Calculations on hexagonal TiW3CN3 (P-6m2, no. 187) with PET-OMAD-S (machine-learned potential) (remark: without LO-TO splitting) yield a highest optical phonon frequency at Γ of 676 cm-1.
With mBEEF, we obtain for CsK4CuO2Se (P4/mmm) (+0.75% uniaxial strain along [001]) a volume of 30.2 Å^3/atom.
With PBEsol, we obtain for rhombohedral rubidium indium oxide (RbInO2) (R-3m, no. 166) an incompressibility of 95 GPa.
With r2SCAN, we obtain for orthorhombic Zn5S2Se3 (Imm2, no. 44) (uniaxial strain ε = -1.2% along [010]) an a-axis length of 3.927 angstrom, a b-axis length of 19.41 angstrom, a c of 5.592 angstrom, a density ρ of 4.895 g/cm^3, an average nearest-neighbour interatomic distance of 2.367 angstrom and a shortest S–neighbor distance in the first coordination shell of 2.327 angstrom.